Simulation summary

DFT-PBEsol predicts that neutral Hf on the Ti site in tetragonal HfTiFe₂Ir₂Ga₂ in P-4m2 (32-atom supercell, referenced to the pure elements) has an energy of formation of 0.3 eV.
DFT-r2SCAN predicts that a neutral Co vacancy (8-fold site) in MnCo4Ga3 in R-3m (32-atom cell, from the pure elements) has an energy of formation of 0.7 eV.